At the HSE06 level, La5ScP6 (lanthanum scandium phosphide) in C2/m, monoclinic shows a calculated band gap of 0.00 eV.
At the r2SCAN level, LaFeSi in P4/nmm (-1.5% biaxial strain in the (100) plane) shows an atomic volume of 19.6 Å³ per atom.
According to r2SCAN, MgCo2BiO6 (magnesium cobalt bismuth oxide) in R3, rhombohedral (-2% isotropic strain within the (0001) plane) has a density of states N(E) averaged over approximately EF ± 0.2 eV of 0.376 states/eV per atom, a total energy per atom referenced to zero strain of 9.760 meV per atom and an average of the two in-plane principal stresses (tension taken as positive) of -7.663 GPa.
In experiments on MnO (Fm-3m), the ordered moment is 4.892 μB (for Mn, bulk). According to r2SCAN, MnO (manganese oxide) in R3m, rhombohedral (remark: not the ground state) has a density of states N(E) averaged over approximately EF ± 0.2 eV of 0.052 states/eV per atom, a spin polarization near the Fermi level of 100 % and a largest local spin magnetic moment μ_spin of 4.498 μB.